Q: What does r2SCAN+rVV10 give for the etch step (*Ge)2SiCl2 + Cl(g) → (*Ge)SiCl3 + *Ge• (Cl• breaking the Si-Ge back bond, from the Si side; once the site has reacted with 1 Cl2; Ge in place of two of the site's Si neighbours) on Si(100) 2×1 with both atoms of every dimer bearing one Cl (1.18 nm^2 surface supercell) (remark: includes the strain of a crowded layer; the path was followed in a higher electronic state; without the halogen atom's spin-orbit coupling)?
A: The zero-point correction to the reaction energy (from the separated reactants to the product) is 0.05 eV.